NaCuPdBr6 [R3, rhombohedral]; r²SCAN; mean atomic volume 27.2 A^3/atom
Ru5IrSi4 [P4/mmm, tetragonal], no spin; GGA-PBE; modulus of rigidity (G) 125 GPa; elastic modulus 326 GPa
FeWN2 [P6_3/mmc, hexagonal]; r²SCAN; mass density 11.36 g/cm3; decomposition energy (negative if stable) 78 meV atom⁻¹; cohesive energy 5.88 eV atom⁻¹; density of states at the Fermi energy 0.22 per eV per atom
CaMnN2 [R-3m]; HSE; calculated band gap Eg 1.81 eV
NaRuSn4 [I4/mcm]; r²SCAN; mean atomic volume 22.9 A^3/atom
La2NiAu [Amm2, orthorhombic]; r²SCAN; modulus of rigidity (G) 11 GPa; elastic modulus 31 GPa
TlVBr3 [P63/mmc]; r2SCAN+U+rVV10; mass density 5.80 g/cm3; decomposition energy (negative if stable) 20 meV atom⁻¹
Ba3CeSe7 [Imm2]; r2SCAN+rVV10; magnetic moment per atom 0.00 μ_B/atom
Mn2MoF7 [P-1, triclinic]; r2SCAN+U; mean atomic volume 13.3 A^3/atom
ZrRhB [P-62m]; GGA-PBE; magnetic moment per atom 0.00 μ_B/atom
SbAs3 [R3, rhombohedral]; r2SCAN+rVV10; mass density 5.59 g/cm3; decomposition energy (negative if stable) 52 meV atom⁻¹; cohesive energy 2.95 eV atom⁻¹
Na4PdAuH4 [P4/mmm, tetragonal], wavelength: 633, thickness: 10; r2SCAN, for the best-conducting or the mean polarisation; lowest plasmon energy for the electric field along the most conductive direction or averaged over directions 2.98 eV; photon energy at which the interband ε2 reaches 1 for the best-conducting or the mean polarization 0.59 eV
Rb2EuCuCl6 [I4/mmm]; r2SCAN+rVV10; mass density 3.60 g/cm3; decomposition energy (negative if stable) 15 meV atom⁻¹; cohesive energy 3.66 eV atom⁻¹; density of states at the Fermi energy 0.44 per eV per atom
BeBO2F [P2_1, monoclinic]; GGA-PBE; calculated direct gap Eg^dir 7.34 eV
LuMgScSe4 [Imma, orthorhombic]; DD-r2SCANH with spin-orbit coupling; calculated band gap Eg 2.45 eV
TlAgI2 [I4/mcm]; r2SCAN+rVV10; magnetic moment per atom 0.00 μ_B/atom